Simulation summary

Ti5Si3 (pentatitanium trisilicide) in #193, W_i migration
functional: PBEsol on r2SCAN geometries
remark: not checked against measurements
migration barrier (along [001]): 0.83 eV
migration barrier (in all three dimensions): 3.06 eV
solution energy at the highest saddle (against bulk W): 3.69 eV
energy of the true interstitial above the lowest form, where it takes a host atom's site: 0.31 eV
migration barrier as a true interstitial, never resting on a host atom's site: 0.52 eV

TiAl3 in I4/mmm, Ge migration by the vacancy mechanism, on Al's site, paired with a vacancy of Al
functional: optB86b-vdW on r2SCAN geometries
remark: not checked against measurements; an upper bound; activation energies built on it missed their lab check
migration barrier (within the (001) plane): 0.86 eV
upper bound on the migration barrier (in all three dimensions): 1.18 eV
top of the highest hop in which the guest moves (above the lowest guest-vacancy pair): 0.68 eV

CoSi2 in Fm-3m, Ag migration by the interstitial mechanism
functional: RPBE on r2SCAN geometries
remark: not checked against measurements; a lower path may be missing
migration barrier (in all three dimensions): 2.59 eV
solution energy at the highest saddle (against bulk Ag): 4.89 eV
migration barrier as a true interstitial, never resting on a host atom's site: 3.18 eV

diffusion of the interstitial C along the (211) twin boundary in θ-CuAl2
functional: r2SCAN
remark: not checked against measurements
migration barrier (along [01-1]): 0.99 eV
migration barrier (in the plane, perpendicular to [01-1]): 0.99 eV
migration barrier in the easiest direction minus the bulk's: 0.14 eV
migration barrier in the easiest direction minus the bulk's, plus the segregation energy: -0.06 eV

diffusion of the pair of substitutional Ge and a vacancy on Si sites along the Σ7 (321)[-111] symmetric tilt grain boundary in diamond-cubic Si, net charge 0 e
functional: r2SCAN
remark: not checked against measurements
migration barrier (along [-111]): 2.80 eV
migration barrier (along [1-45]): 2.80 eV
migration barrier in the easiest direction minus the bulk's: 2.28 eV
migration barrier in the easiest direction minus the bulk's, plus the segregation energy: -0.77 eV

the Si adatom on Ru/Si-terminated CsCl-type RuSi(110), ideal cut
functional: PBEsol
remark: the same calculation in r2SCAN missed its lab check on pure metals' adatoms
migration barrier (along [001]): 0.48 eV
activation energy of diffusion, formation plus migration (along [001], stoichiometric crystal at 300 °C): 0.83 eV
migration barrier (across [001]): 0.42 eV
activation energy of diffusion, formation plus migration (across [001], stoichiometric crystal at 300 °C): 0.78 eV

cubic zinc telluride, H_i migration, path: the lowest for long-range travel, charge +1
functional: PBEsol
remark: not checked against measurements
migration barrier: 0.32 eV

ordered Hf0.5Zr0.5O2 in #7, Ga_i migration, an ordered alloy, path: the lowest for long-range travel along one line, charge +3
functional: PBEsol
remark: not checked against measurements
migration barrier: 1.93 eV